{"compound": "Sr2Ni2Cu2SiGe", "space_group": "#156", "system": "SL with (m, n) = (2, 2)", "method": "DFT (PBEsol)", "remark": "doubtful: differences from other cells or methods may come from unequal k-meshes, smearings or other settings", "mean density of states in a window of roughly ±0.4 eV centred on EF [states/eV per atom]": 0.490}
{"compound": "ZnHg2TeSe2", "space_group": "#36", "method": "MACE-MPA-0 (machine-learned potential)", "average volume per atom [Å^3/atom]": 30.2}
{"compound": "cesium potassium niobium nitride CsKNb2N4", "space_group": "#216", "method": "r2SCAN meta-GGA", "remark": "doubtful: two programs disagree under PBEsol", "heat of formation [eV per atom]": -1.00}
{"compound": "ZnAsP", "space_group": "R3m", "method": "HSE06 hybrid DFT", "mean density of states in a window of roughly ±0.4 eV centred on EF [states/eV per atom]": 0.268}
{"compound": "Ti4CO2N", "space_group": "#123", "system": "SL with (m, n) = (2, 2)", "method": "DFT (PBEsol)", "mean density of states in a window of roughly ±0.4 eV centred on EF [states/eV per atom]": 0.489}
{"compound": "BiSeI", "space_group": "#186", "method": "rev-vdW-DF2", "shear modulus (VRH average) [GPa]": 11.66, "Young's modulus E in the Hill approximation [GPa]": 29.66, "C11 [GPa]": 49.45, "C12 [GPa]": 19.23, "C13 [GPa]": 11.23, "C33 [GPa]": 25.90}
{"compound": "lanthanum gallium telluride LaGaTe2", "space_group": "#31", "method": "MACE-MPA-0 (machine-learned potential)", "ΘD (elastic) [K]": 201.3}
{"compound": "Rh4Co2Al3Pt3 intermetallic", "space_group": "#65", "system": "SL with (m, n) = (2, 2)", "method": "DFT (PBEsol)", "average volume per atom [Å^3/atom]": 13.3}
{"compound": "MgZnSi", "space_group": "Pmmn", "system": "2 + 2 superlattice", "method": "HSE06 hybrid DFT", "computed Eg [eV]": 0.00}
{"compound": "TaCoCu2 intermetallic", "space_group": "#59", "method": "DFT (PBEsol)", "heat of formation [eV per atom]": -0.06}
{"compound": "La2Ni2Au intermetallic", "space_group": "#65", "method": "r2SCAN meta-GGA", "mean density of states in a window of roughly ±0.4 eV centred on EF [states/eV per atom]": 0.746}
{"compound": "Hf2V2FeRuNi2", "space_group": "#25", "system": "SL with (m, n) = (1, 1)", "method": "r2SCAN meta-GGA", "mass per unit volume [g/cm³]": 10.84, "mean nearest-neighbour distance [Å]": 2.550, "length of lattice vector a [Å]": 2.956, "lattice parameter b [Å]": 5.893, "length of lattice vector c [Å]": 6.449, "average bond length from Ru to its 13 closest atoms [Å]": 2.756}